trigonal LiCuCl2 [P3m1] by r²SCAN -> calculated energy band gap 1.80 eV
hexagonal Li3Bi [P63/mmc], neutral missing Li atom (VLi) (11-fold site), supercell of 24 atoms, under lithium-rich conditions by PBE+D3 -> energy of formation 1.47 eV
monoclinic Hf3TaS3Se5 [Pm] by vdW-DF-cx -> calculated energy band gap 0.00 eV
MgZn3O4 [Amm2] by rigid-ion Morse (force field) -> energy relative to the composition-weighted average of ZnO and MgO in their P42/mnm forms 0.015 meV per atom
CaBaS2 [R-3m], (11-20) surface, 8.5 Å film by GGA-PBEsol -> E_surf 0.75 J m⁻²
monoclinic Sc2GaAl3N6 [C2/m] by GGA-PBE (remark: doubtful) -> average electron effective mass 0.49 m_e
AlF3 [Pm-3m], neutral F vacancy, 32-atom cell by HSE06@PBE -> calculated largest energy gap near the Fermi level 6.186 eV, calculated occupied-unoccupied gap 2.302 eV, total spin magnetic moment of the cell 1 Bohr magnetons, highest spin moment of any atom 0.096 Bohr magnetons; vs measured: undoped AlF3 (R-3c): band gap = 11.0 eV (approximate value)
RbKLa2Te4 [C2/m] by GGA-PBE -> transverse sound velocity v_t of the polycrystalline aggregate 1.730 km/s, Debye temperature from elastic constants 166.3 K